First-principles data

3R-CuInO2
functional: GW (G0W0@r2SCAN)
calculated band gap: 1.67 eV